We ran PET-OMAD-S (machine-learned potential) on Nb2CN (space group No. 123) (-0.5% (001) biaxial strain) and found that its energy relative to the unstrained cell is 1.240 meV/atom and its mean in-plane stress, positive in tension is -3.754 GPa.

We ran PBE+D3(BJ) on SnSb2O6 (space group R3) (+1.5% uniaxial strain along [11-20]) and found that its energy relative to the unstrained cell is 0.169 meV/atom and its uniaxial stress, positive in tension is 0.243 GPa.

We ran MEAM (force field) on Fe2CoNi (space group No. 187) (+1% (11-20) biaxial strain) and found that its energy relative to the unstrained cell is 2.181 meV/atom and its mean in-plane stress, positive in tension is 3.049 GPa.

We ran DFT-PBEsol on Zr7P4O8 (space group P-1) (+1% uniaxial strain along [010]) and found that its energy relative to the unstrained cell is 0.430 meV/atom and its uniaxial stress, positive in tension is 0.995 GPa.

When TiWO5 (space group No. 9) ((100) biaxial strain, ε∥ = +2.4%, ε⊥ = 0) is calculated with PET-MAD-S 1.6 (machine-learned potential), the energy relative to the unstrained cell is 4.589 meV/atom and the mean in-plane stress, positive in tension is 2.284 GPa.

When Sc2GaAlO6 (space group No. 8) (uniaxially strained by -1.5% along [100], zero transverse strain) is calculated with DFT-PBEsol, the energy relative to the unstrained cell is 1.247 meV/atom and the uniaxial stress, positive in tension is -1.951 GPa.

When In3GaTe2Se2 (space group No. 156) (+1.6% [11-20] uniaxial strain) is calculated with SevenNet-l3i5+D3(BJ) (machine-learned potential), the energy relative to the unstrained cell is 0.778 meV/atom and the uniaxial stress, positive in tension is 0.496 GPa.

When Fe4Co3Pt (space group No. 123) (+2% (100) biaxial strain) is calculated with PET-OMat-S (machine-learned potential), the energy relative to the unstrained cell is 2.173 meV/atom and the mean in-plane stress, positive in tension is 1.648 GPa.

We ran MACE-MPA-0 (machine-learned potential) on HgBa2CuO4 (space group No. 123) (-3% (001) biaxial strain) and found that its energy relative to the unstrained cell is 16.91 meV/atom and its mean in-plane stress, positive in tension is -4.925 GPa.

We ran PBE+D3(BJ) on NbW3S8 (space group Pmm2) (+1% biaxial strain in the (010) plane) and found that its energy relative to the unstrained cell is 2.925 meV/atom and its mean in-plane stress, positive in tension is 2.727 GPa.

When goethite (HFeO2) (uniaxially strained by +1.5% along [100], zero transverse strain) is calculated with MACE-MPA-0 (machine-learned potential), the energy relative to the unstrained cell is 1.371 meV/atom and the uniaxial stress, positive in tension is 3.170 GPa.

We ran MACE-MPA-0 (machine-learned potential) on TaNbO5 (space group No. 6) (-1.5% [001] uniaxial strain) (remark: doubtful) and found that its energy relative to the unstrained cell is 1.407 meV/atom and its uniaxial stress, positive in tension is -1.963 GPa.

We ran DFT-PBEsol on MgZnO2 (space group No. 26) (uniaxially strained by +2% along [100], zero transverse strain) and found that its energy relative to the unstrained cell is 2.900 meV/atom and its uniaxial stress, positive in tension is 3.885 GPa.

We ran PET-OMAD-S (machine-learned potential) on ZnSnAsSb (space group R3m) (+2% uniaxial strain along [1-100], other dimensions held) and found that its energy relative to the unstrained cell is 2.995 meV/atom and its uniaxial stress, positive in tension is 1.696 GPa.

When Ag2GaAlO4 (space group No. 187) (-1.6% (10-10) biaxial strain) is calculated with PET-OMat-S (machine-learned potential), the energy relative to the unstrained cell is 7.079 meV/atom and the mean in-plane stress, positive in tension is -6.096 GPa.

When LaYRu4Sb4 (space group No. 12) (+0.75% [001] uniaxial strain) is calculated with MACE-MPA-0 (machine-learned potential), the energy relative to the unstrained cell is 0.353 meV/atom and the uniaxial stress, positive in tension is 0.716 GPa.

We ran SevenNet-0 (machine-learned potential) on Zr3CN2 (space group P-3m1) (-1% biaxial strain in the (0001) plane) and found that its energy relative to the unstrained cell is 3.051 meV/atom and its mean in-plane stress, positive in tension is -3.922 GPa.

When rock salt yttrium mononitride (+1.6% (001) biaxial strain) is calculated with DFT-PBEsol, the energy relative to the unstrained cell is 7.957 meV/atom and the mean in-plane stress, positive in tension is 5.720 GPa.

When SnGe (space group R-3m) (+2% biaxial strain in the (0001) plane) is calculated with PET-MAD-S 1.6 (machine-learned potential), the energy relative to the unstrained cell is 5.864 meV/atom and the mean in-plane stress, positive in tension is 1.600 GPa.

When Ga5AlN6 (space group No. 156) (+2.4% (0001) biaxial strain) is calculated with GFN1-xTB (tight binding), the energy relative to the unstrained cell is 9.358 meV/atom and the mean in-plane stress, positive in tension is 4.636 GPa.

When Ga5AlAs6 (space group No. 156) ((0001) biaxial strain, ε∥ = +2.4%, ε⊥ = 0) is calculated with PET-OMAD-S (machine-learned potential), the energy relative to the unstrained cell is 12.37 meV/atom and the mean in-plane stress, positive in tension is 3.426 GPa.

When Ge4SSe2Te (space group No. 6) (+1.5% [001] uniaxial strain) is calculated with rev-vdW-DF2, the energy relative to the unstrained cell is 0.568 meV/atom and the uniaxial stress, positive in tension is 0.559 GPa.

When Fe6PtNi (space group No. 123) (+2% (001) biaxial strain) is calculated with EAM (force field) (remark: doubtful: it relaxed to a cell whose proportions differ from the given one's by over 8%), the energy relative to the unstrained cell is 5.634 meV/atom and the mean in-plane stress, positive in tension is 3.941 GPa.

When Ag3Bi2SbSe6 (space group No. 164) ([1-100]–[0001] shear strain: +2.4%) is calculated with DFT-PBE, the energy relative to the unstrained cell is 0.842 meV/atom and the shear stress is 0.460 GPa.